Calculated properties

Q: What does vdW-DF give for Fe5Pt4Pd (P2/m)?
A: The average DOS within approximately ±0.2 eV of the Fermi level is 0.614 states/eV per atom, the spin polarization near EF is -43.07 % and the maximum site-projected spin moment is 2.867 μ_B.

Q: What does PBEsol give for the TiVCrMn (110) surface (P4mm) (8.2 Å thick layer)?
A: The specific surface energy is 3.0 J/m^2.